| crystal | symmetry | method | remark | formation energy [eV per atom] | experimental value |
|---|---|---|---|---|---|
| ordered Cs1.5Rb0.5S | P-4m2, no. 115 | r2SCAN | - | -1.24 | - |
| Na2HOCl | P21/m | SevenNet-0 (machine-learned potential) | - | -1.57 | - |
| SiGe5 | Imm2, no. 44 | r2SCAN | - | 0.01 | - |
| GaVO4 (gallium orthovanadate) | C2/m, no. 12 | PBEsol | - | -2.16 | - |
| HfMoCN | P-6 | BEEF-vdW | - | -0.48 | - |
| CsBeAs | P-6m2 | vdW-DF3-opt1 | - | -0.42 | - |
| RbKAs2F8 | C2 | BEEF-vdW | - | -2.52 | - |
| SrLaRu2Sn2 | P4mm, no. 99 | r2SCAN+SOC | - | -0.50 | - |
| Mo3Pt2Cu3 | P-4m2, no. 115 | PET-OMat-S (machine-learned potential) | - | -0.03 | - |
| Li2MgSnS4 | P2/m, no. 10 | PET-OMat-S (machine-learned potential) | - | -1.02 | - |
| CrB-type yttrium monosilicide | - | LDA | - | -0.94 | formation enthalpy = -135 kJ/mol (298 K) |
| MgCdZnSe3 | P3m1, no. 156 | MACE-MPA-0 (machine-learned potential) | - | -0.85 | - |
| BaTiPb2O6 | P4mm, no. 99 | mBEEF | - | -2.19 | - |
| KSnH | P21/m, no. 11 | HSE06 | - | -0.21 | - |
| Be3CdZn3Te7 | R3m, no. 160 | r2SCAN | - | -0.47 | - |
| Sr2MnO3 | Immm, no. 71 | LDA | doubtful: it includes the strain energy of another functional's geometry | -2.66 | - |
| Sr2ZnGa3 | Cm | PET-OMat-S (machine-learned potential) | - | -0.44 | - |
| TaZrS3Te | P3m1 | HSE06+D3(BJ) | - | -1.24 | - |
| Ti6MoWCo4 | I4/mmm, no. 139 | LDA | doubtful: it includes the strain energy of another functional's geometry | -0.31 | - |
| SrPdCd4 | F-43m, no. 216 | HSE06 | doubtful: it includes the strain energy of another functional's geometry | -0.25 | - |
| Hg6Se4TeS | Cm | vdW-DF-C09 | - | -0.22 | - |
| CaRhSiN | P4/nmm, no. 129 | MS-PBEl | - | -1.01 | - |
| LaIrGe | P4/nmm, no. 129 | PBEsol | - | -0.81 | - |
| Ta2Ir | I4/mcm, no. 140 | PBEsol | - | -0.40 | - |
| CdHg2Zn2S5 | R3m, no. 160 | LDA | - | -0.55 | - |
| BiTaO4 (bismuth orthotantalate) | I41/amd, no. 141 | HSE06 | - | -2.13 | - |
| VAl | Cmmm | r2SCAN-L | - | -0.28 | - |
| Sr2Au | Fm-3m, no. 225 | PBEsol | - | -0.47 | - |
| HfMo5Ge2 | P-4m2, no. 115 | HSE06 | - | -0.22 | - |
| CrCo5 | P4/mmm | MACE-MPA-0 (machine-learned potential) | - | 0.05 | - |
| PbMoSe4 | I41/a, no. 88 | PBEsol | - | -0.20 | - |
| BiSbTe3 | P2/m | rVV10 | - | -0.17 | - |